DFT results

## bare (0001)-oriented α-Al2O3 substrate, ordered monolayer of the phosphonic acid C11H23O3P (R-PO(OH)2 → RPO3H* + H*, R = undec-10-enyl, H* on a surface anion), 3.41 molecules per nm², 2 per cell
BEEF-vdW on rev-vdW-DF2 geometries results
remark: this kind of calculation missed its lab check; such changes were mostly too negative; protons moved, so the layer isn't quite the equation's product; includes a rearrangement of the surface
change in work function on coating (the step in the vacuum level, with no band bending): 0.76 eV

## bare monoclinic ZrO2(-111), ordered monolayer of the amine C8H19N (R-NH2 → RNH2*, R = octyl), 4.51 molecules per nm², 2 per cell
r2SCAN+rVV10 on rev-vdW-DF2 geometries results
remark: this kind of calculation missed its lab check; such changes were mostly too negative
change in work function on coating (the step in the vacuum level, with no band bending): -2.48 eV

## bare Mo(110) surface, ordered monolayer of the carboxylic acid C5H10O2 (R-COOH → RCOO* + ½ H2, R = butyl), 4.77 molecules per nm², 1 per cell
r2SCAN+rVV10 on rev-vdW-DF2 geometries results
remark: this kind of calculation missed its lab check; such changes were mostly too negative; a carboxylate has bent over, and binds through its carbon too
change in work function on coating: -0.94 eV

## (-111) face of bare monoclinic HfO2, ordered monolayer of the amine C4H11N (R-NH2 → RNH2*, R = butyl), 4.58 molecules per nm², 2 per cell
rev-vdW-DF2 results
remark: this kind of calculation missed its lab check; such changes were mostly too negative
change in work function on coating (the step in the vacuum level, with no band bending): -2.66 eV

## bare Cu(100) surface, ordered monolayer of the phosphonic acid C6H7O3P (R-PO(OH)2 → RPO3H* + ½ H2, R = phenyl), 3.94 molecules per nm², 2 per cell
BEEF-vdW on rev-vdW-DF2 geometries results
remark: this kind of calculation missed its lab check; such changes were mostly too negative
change in work function on coating: -1.60 eV

## (0001)-oriented β-Si3N4 functionalized with OH (6.0 nm⁻²) and NH (6.0 nm⁻²), ordered monolayer of the aminosilane C10H17NSi (O-H* + R-SiMe2(NMe2) → O-SiMe2R* + HNMe2, R = phenyl), 2 molecules per nm², 1 per cell
optB88-vdW on rev-vdW-DF2 geometries results
remark: this kind of calculation missed its lab check; such changes were mostly too negative
change in work function on coating (the step in the vacuum level, with no band bending): -1.11 eV

## clean (101) facet of anatase-phase TiO2, ordered monolayer of the phosphonic acid C11H25O3P (R-PO(OH)2 → RPO3H* + H*, R = undecyl, H* on a surface anion), 5.17 molecules per nm², 2 per cell
optB88-vdW on rev-vdW-DF2 geometries results
remark: this kind of calculation missed its lab check; such changes were mostly too negative; protons moved, so the layer isn't quite the equation's product
change in work function on coating (the step in the vacuum level, with no band bending): -1.46 eV

## bare W(110), ordered monolayer of the alkyne C6H10 (R-C≡CH → RCC* + ½ H2, R = butyl), 4.04 molecules per nm², 2 per cell
rev-vdW-DF2 results
remark: this kind of calculation missed its lab check; such changes were mostly too negative
change in work function on coating: -1.05 eV

## bare wurtzite ZnO(10-10), ordered monolayer of the thiol C12H26S (R-SH → RS* + H*, R = dodecyl, H* on a surface anion), 3.98 molecules per nm², 2 per cell
optB88-vdW on rev-vdW-DF2 geometries results
remark: this kind of calculation missed its lab check; such changes were mostly too negative
change in work function on coating (the step in the vacuum level, with no band bending): -0.72 eV

## (100)-oriented silicon (2x1 reconstruction, each dimer atom passivated by one hydrogen atom), ordered monolayer of the alkene C6H12 (Si-H* + R-CH=CH2 → Si-CH2CH2R*, R = butyl), 3.38 molecules per nm², 2 per cell
r2SCAN+rVV10 on rev-vdW-DF2 geometries results
remark: this kind of calculation missed its lab check; such changes were mostly too negative
change in work function on coating (the step in the vacuum level, with no band bending): -0.70 eV

## bare monoclinic WO3(001), ordered monolayer of the alcohol C4H10O (R-OH → RO* + H*, R = butyl, H* on a surface anion), 3.69 molecules per nm², 2 per cell
r2SCAN+rVV10 on rev-vdW-DF2 geometries results
remark: this kind of calculation missed its lab check; such changes were mostly too negative; protons moved, so the layer isn't quite the equation's product
change in work function on coating (the step in the vacuum level, with no band bending): -2.04 eV

## uncoated Cu2O(111) substrate, ordered monolayer of the thiol C11H22S (R-SH → RS* + H*, R = undec-10-enyl, H* on a surface anion), 4.84 molecules per nm², 3 per cell
optB88-vdW on rev-vdW-DF2 geometries results
remark: this kind of calculation missed its lab check; such changes were mostly too negative; a non-stoichiometric surface may be more stable; the molecules pull a cation off the surface, and may etch it
change in work function on coating (the step in the vacuum level, with no band bending): -1.03 eV

## uncoated TiN(100) substrate, ordered monolayer of the carboxylic acid C9H18O2 (R-COOH → RCOO* + ½ H2, R = octyl), 3.74 molecules per nm², 1 per cell
optB88-vdW on rev-vdW-DF2 geometries results
remark: this kind of calculation missed its lab check; such changes were mostly too negative; noisy by about 0.05 eV
change in work function on coating: 0.19 eV

## bare Ta(110), ordered monolayer of the phosphonic acid C18H39O3P (R-PO(OH)2 → RPO3H* + ½ H2, R = octadecyl), 5.21 molecules per nm², 2 per cell
r2SCAN+rVV10 on rev-vdW-DF2 geometries results
remark: this kind of calculation missed its lab check; such changes were mostly too negative
change in work function on coating: -3.09 eV

## bare Co(0001) surface, ordered monolayer of the carboxylic acid C3H6O2 (R-COOH → RCOO* + ½ H2, R = ethyl), 5.44 molecules per nm², 2 per cell
optB88-vdW on rev-vdW-DF2 geometries results
remark: this kind of calculation missed its lab check; such changes were mostly too negative; noisy by about 0.05 eV
change in work function on coating: -1.54 eV

## bare Ru(0001) surface, ordered monolayer of the alkyne C20H38 (R-C≡CH → RCC* + ½ H2, R = octadecyl), 5.29 molecules per nm², 1 per cell
optB88-vdW on rev-vdW-DF2 geometries results
remark: this kind of calculation missed its lab check; such changes were mostly too negative; noisy by about 0.05 eV
change in work function on coating: -1.45 eV

## bare Ag(111), ordered monolayer of the carboxylic acid C13H26O2 (R-COOH → RCOO* + ½ H2, R = dodecyl), 5.56 molecules per nm², 2 per cell
rev-vdW-DF2 results
remark: this kind of calculation missed its lab check; such changes were mostly too negative
change in work function on coating: -0.34 eV

## (101) surface of α-cristobalite SiO2 with a single-silanol density of 4.9 nm⁻², ordered monolayer of the silanetriol C12H12O3Si (O-H* + R-Si(OH)3 → O-Si(OH)2R* + H2O, R = biphenyl-4-yl), 2.45 molecules per nm², 1 per cell
BEEF-vdW on rev-vdW-DF2 geometries results
remark: this kind of calculation missed its lab check; such changes were mostly too negative; the silanes aren't cross-linked
change in work function on coating (the step in the vacuum level, with no band bending): -1.81 eV